First-principles data

Formula  Space group  Functional  Result
tetragonal CoIrLi2Si2Ti2  No. 115  r2SCAN shifted to the HSE06 gap  ordinary-ray index of refraction at a wavelength of 589 nm 5.50; refractive index at 589 nm for light polarized along c 5.55
monoclinic Hg2Rb2SeTe2  No. 12  r2SCAN+rVV10  formation energy per atom -0.70 eV per atom
monoclinic GeIrSe4  No. 12  r2SCAN+rVV10  D(EF) 0.78 per eV per atom
cubic antiperovskite GeOSr3  No. 221  r2SCAN+rVV10  n(Ge 4s) per atom summed over filled states 1.7; occupied Ge 4s band center relative to the valence band maximum -7.57 eV; n(Ge 4p) per atom summed over filled states 4.4; occupied Ge 4p band center relative to the valence band maximum -1.41 eV; n(O 2p) per atom summed over filled states 5.4; occupied O 2p band center relative to the valence band maximum -4.72 eV
BaTmPuO6  P-31c  r2SCAN shifted to the HSE06 gap  long-wavelength refractive index 2.03; high-frequency relative permittivity 4.13; 589 nm refractive index 2.12; optical birefringence (λ → ∞) 0.133; double refraction for 589 nm light 0.155; Abbe no. 14
GaGe2Sb  I-42d  r2SCAN+rVV10  B0 60 GPa
hexagonal AsC2Cr4Ga  No. 187  r2SCAN  n(C 2p) per atom summed over filled states 3.3; normalized first moment of the occupied C 2p projected density of states about EF -4.39 eV; n(As 4s) per atom summed over filled states 1.6; normalized first moment of the occupied As 4s projected density of states about EF -11.70 eV; n(As 4p) per atom summed over filled states 3.6; normalized first moment of the occupied As 4p projected density of states about EF -4.05 eV
hexagonal tantalum chromium phosphide TaCrP  No. 189  r2SCAN  B0 216 GPa